Computed values

Within detailed balance with unit sticking on rev-vdW-DF2, CO on η2-CuAl(001) with mixed Al/Cu termination (cell axes ordered b < c < a) (remark: this method missed its lab check on binding energies) is found to have a log10 of the thermal desorption rate constant k_des in s⁻¹ at 200 °C of 7.7, a log10 of the thermal desorption rate constant k_des in s⁻¹ at 300 °C of 8.9 and a log10 of the thermal desorption rate constant k_des in s⁻¹ at 400 °C of 9.8.
ZrCp2Cl2 adsorbed on Al-terminated D023-ZrAl3(110) was studied in detailed balance with unit sticking on rev-vdW-DF2 (remark: this method missed its lab check on binding energies), where its log10 of the thermal desorption rate constant k_des in s⁻¹ at 200 °C equals 7.5, its log10 of the thermal desorption rate constant k_des in s⁻¹ at 300 °C equals 9.1 and its log10 of the thermal desorption rate constant k_des in s⁻¹ at 400 °C equals 10.3.
C2H6 on Al/Ru-terminated RuAl(110) was studied in detailed balance with unit sticking on optB88-vdW//rev-vdW-DF2 (remark: the same calculation in rev-vdW-DF2 missed its lab check on binding energies), where its log10 of the thermal desorption rate constant k_des in s⁻¹ at 200 °C equals 10.7, its log10 of the thermal desorption rate constant k_des in s⁻¹ at 300 °C equals 11.4 and its log10 of the thermal desorption rate constant k_des in s⁻¹ at 400 °C equals 11.8.
adsorbed Al(iPr-amd)Cl2 on Ni2Al3(10-11) with Al termination (iPr-amd: N,N'-diisopropylacetamidinate) was studied in detailed balance with unit sticking on r2SCAN+rVV10//rev-vdW-DF2 (remark: the same calculation in rev-vdW-DF2 missed its lab check on binding energies; some starts fell apart, so it may be short-lived), where its log10 of the thermal desorption rate constant k_des in s⁻¹ at 200 °C equals 1.9, its log10 of the thermal desorption rate constant k_des in s⁻¹ at 300 °C equals 5.2 and its log10 of the thermal desorption rate constant k_des in s⁻¹ at 400 °C equals 7.5.